Computed values

LDA gives a 2D sheet of InGaS2 [R3m, rhombohedral] (1L nanosheet) a cleavage energy Ecl of 0.18 J m-2.

rVV10 predicts that a 2D sheet of Ge2SSe [P21/m, monoclinic] (2-layer stack) has a cleavage energy Ecl of 0.51 J m-2.

PBE+D3(BJ) predicts that a sheet of InGaSe3 [R3m] (1 layer) has a cleavage energy Ecl of 0.37 J m-2.

LDA predicts that a sheet of Ni2SbTe2 [P63/mmc] (3 layers) has a cleavage energy Ecl of 0.43 J m-2.